| formula | functional | remark | result |
|---|---|---|---|
| a-Ge21Te74Se5 | r2SCAN+rVV10 | a learned potential made the glass | density ρ 5.390 g cm⁻³; E 19.0 GPa; average coordination number 2.56; bond length averaged over all bonds 2.698 Å; ΔEf 0.0603 eV atom⁻¹ |
| a-Zr0.51Hf0.49O1.286N0.476 | r2SCAN+rVV10 | a learned potential made the glass | density ρ 7.758 g cm⁻³; E 167 GPa; ⟨CN_cation⟩ 6.30; bond length averaged over all bonds 2.146 Å; ΔEf -3.13 eV atom⁻¹ |
| a-As31Te56.6Se12.4 | a learned potential | - | density ρ 5.296 g cm⁻³; number of atoms per unit volume 30.31 atoms/nm³; average coordination number 2.452 |
| amorphous Al60Sr40 oxide | r2SCAN+rVV10 | a learned potential made the glass | density ρ 3.636 g cm⁻³; E 89.6 GPa; ⟨CN_cation⟩ 5.12; bond length averaged over all bonds 2.204 Å; ΔEf -3.26 eV atom⁻¹ |
| amorphous Hf52La30Si18 oxide | r2SCAN+rVV10 | a learned potential made the glass | density ρ 7.180 g cm⁻³; E 99.9 GPa; ⟨CN_cation⟩ 6.13; bond length averaged over all bonds 2.191 Å; ΔEf -3.62 eV atom⁻¹ |
| amorphous Ni73Y22Ta5 alloy | r2SCAN | a learned potential made the glass | density ρ 8.114 g cm⁻³; average coordination number 11.7; bond length averaged over all bonds 2.712 Å; ΔEf -0.208 eV atom⁻¹ |
| amorphous Al74Sc19Zr7 oxynitride with 38% N | r2SCAN+rVV10 | a learned potential made the glass | density ρ 3.476 g cm⁻³; E 165 GPa; ⟨CN_cation⟩ 4.59; bond length averaged over all bonds 1.933 Å; ΔEf -2.58 eV atom⁻¹ |
| amorphous 61.3Y2O3–38.7ZrO2 (mol%) | r2SCAN+rVV10 | a learned potential made the glass | density ρ 5.183 g cm⁻³; E 109 GPa; ⟨CN_cation⟩ 6.18; bond length averaged over all bonds 2.248 Å; ΔEf -3.78 eV atom⁻¹ |
| a-Si37Sb20Te43 | r2SCAN+rVV10 | a learned potential made the glass | density ρ 4.617 g cm⁻³; E 25.5 GPa; average coordination number 2.99; bond length averaged over all bonds 2.593 Å; ΔEf 0.0691 eV atom⁻¹ |
| a-Ge34Se39Te27 | r2SCAN+rVV10 | a learned potential made the glass | density ρ 4.697 g cm⁻³; E 18.9 GPa; average coordination number 2.67; bond length averaged over all bonds 2.490 Å; ΔEf -0.0938 eV atom⁻¹ |
| amorphous 65.2TiO2–24.3WO3–10.5Bi2O3 (mol%) | r2SCAN+rVV10 | a learned potential made the glass | density ρ 5.712 g cm⁻³; E 83.0 GPa; ⟨CN_cation⟩ 5.59; bond length averaged over all bonds 2.004 Å; ΔEf -2.72 eV atom⁻¹ |
| amorphous Zn72Sn28 oxide | r2SCAN+rVV10 | a learned potential made the glass | density ρ 5.966 g cm⁻³; E 105 GPa; ⟨CN_cation⟩ 4.69; bond length averaged over all bonds 2.016 Å; ΔEf -1.63 eV atom⁻¹ |
| amorphous 53.8In2O3–30.8MgO–15.4SnO2 (mol%) | r2SCAN+rVV10 | a learned potential made the glass | density ρ 6.220 g cm⁻³; E 110 GPa; ⟨CN_cation⟩ 5.43; bond length averaged over all bonds 2.123 Å; ΔEf -1.95 eV atom⁻¹ |
| amorphous La52Y33Sc15 oxide | r2SCAN+rVV10 | a learned potential made the glass | density ρ 5.657 g cm⁻³; E 93.5 GPa; ⟨CN_cation⟩ 6.24; bond length averaged over all bonds 2.353 Å; ΔEf -3.73 eV atom⁻¹ |
| amorphous Al75B25 oxynitride with 16% N | r2SCAN+rVV10 | a learned potential made the glass | density ρ 2.932 g cm⁻³; E 141 GPa; ⟨CN_cation⟩ 4.13; bond length averaged over all bonds 1.747 Å; ΔEf -2.71 eV atom⁻¹ |
| a-Ge29Te47S24 | r2SCAN+rVV10 | a learned potential made the glass | density ρ 4.612 g cm⁻³; E 20.6 GPa; average coordination number 2.62; bond length averaged over all bonds 2.515 Å; ΔEf -0.0551 eV atom⁻¹ |
| amorphous Ni54Ta19Si17Cu10 | r2SCAN | a learned potential made the glass | density ρ 10.45 g cm⁻³; average coordination number 12.2; bond length averaged over all bonds 2.581 Å; ΔEf -0.262 eV atom⁻¹ |
| a-B0.7Mg0.22Si0.08O1.04N0.26 | r2SCAN+rVV10 | a learned potential made the glass | density ρ 2.250 g cm⁻³; E 69.7 GPa; ⟨CN_cation⟩ 3.57; bond length averaged over all bonds 1.628 Å; ΔEf -2.29 eV atom⁻¹ |
| amorphous 72.6TiO2–14.6La2O3–7Nb2O5–5.7Al2O3 (mol%) | r2SCAN+rVV10 | a learned potential made the glass | density ρ 4.643 g cm⁻³; E 104 GPa; ⟨CN_cation⟩ 6.01; bond length averaged over all bonds 2.106 Å; ΔEf -3.38 eV atom⁻¹ |
| amorphous 59Ta2O5–22Y2O3–19La2O3 (mol%) | r2SCAN+rVV10 | a learned potential made the glass | density ρ 7.181 g cm⁻³; E 101 GPa; ⟨CN_cation⟩ 6.38; bond length averaged over all bonds 2.188 Å; ΔEf -3.38 eV atom⁻¹ |
| amorphous 30.2SiO2–11.7Al2O3–58.1TeO2 (mol%) | r2SCAN+rVV10 | a learned potential made the glass | density ρ 4.204 g cm⁻³; E 51.2 GPa; ⟨CN_cation⟩ 4.00; bond length averaged over all bonds 1.815 Å; ΔEf -1.99 eV atom⁻¹ |
| amorphous 53HfO2–47MgO (mol%) | r2SCAN+rVV10 | a learned potential made the glass | density ρ 7.266 g cm⁻³; E 148 GPa; ⟨CN_cation⟩ 5.72; bond length averaged over all bonds 2.078 Å; ΔEf -3.42 eV atom⁻¹ |
| amorphous 71HfO2–19.7MgO–9.3Ta2O5 (mol%) | r2SCAN+rVV10 | a learned potential made the glass | density ρ 8.477 g cm⁻³; E 138 GPa; ⟨CN_cation⟩ 6.08; bond length averaged over all bonds 2.072 Å; ΔEf -3.50 eV atom⁻¹ |
| amorphous 61SnO2–24ZnO–15SiO2 (mol%) | r2SCAN+rVV10 | a learned potential made the glass | density ρ 5.715 g cm⁻³; E 111 GPa; ⟨CN_cation⟩ 5.25; bond length averaged over all bonds 2.002 Å; ΔEf -1.90 eV atom⁻¹ |
| amorphous 29.5In2O3–41.1SnO2–21.9GeO2–7.5Ga2O3 (mol%) | r2SCAN+rVV10 | a learned potential made the glass | density ρ 6.337 g cm⁻³; E 108 GPa; ⟨CN_cation⟩ 5.49; bond length averaged over all bonds 2.062 Å; ΔEf -1.79 eV atom⁻¹ |
| a-As24Sb23Ge11.5S41.5 | a learned potential | - | density ρ 4.051 g cm⁻³; number of atoms per unit volume 36.06 atoms/nm³; average coordination number 2.737 |
| amorphous 68.8ZrO2–14.6TiO2–12.5SiO2–4.2Al2O3 (mol%) | r2SCAN+rVV10 | a learned potential made the glass | density ρ 4.711 g cm⁻³; E 131 GPa; ⟨CN_cation⟩ 5.94; bond length averaged over all bonds 2.046 Å; ΔEf -3.49 eV atom⁻¹ |
| a-Si0.61Al0.39O1.038N0.511 | r2SCAN+rVV10 | a learned potential made the glass | density ρ 2.880 g cm⁻³; E 149 GPa; ⟨CN_cation⟩ 4.11; bond length averaged over all bonds 1.738 Å; ΔEf -2.34 eV atom⁻¹ |
| amorphous Al27Ta27W27Cu19 alloy | r2SCAN | a learned potential made the glass | density ρ 12.45 g cm⁻³; average coordination number 12.3; bond length averaged over all bonds 2.813 Å; ΔEf 0.0815 eV atom⁻¹ |
| a-Ga28Ge22Se35Te15 | r2SCAN+rVV10 | a learned potential made the glass | density ρ 5.007 g cm⁻³; E 37.9 GPa; average coordination number 3.27; bond length averaged over all bonds 2.532 Å; ΔEf -0.306 eV atom⁻¹ |
| amorphous 41.8Al2O3–34SiO2–24.1HfO2 (mol%) | r2SCAN+rVV10 | a learned potential made the glass | density ρ 4.226 g cm⁻³; E 122 GPa; ⟨CN_cation⟩ 4.69; bond length averaged over all bonds 1.837 Å; ΔEf -3.21 eV atom⁻¹ |
| amorphous 62.4ZrO2–15.6Ta2O5–22HfO2 (mol%) | r2SCAN+rVV10 | a learned potential made the glass | density ρ 7.055 g cm⁻³; E 133 GPa; ⟨CN_cation⟩ 6.44; bond length averaged over all bonds 2.096 Å; ΔEf -3.50 eV atom⁻¹ |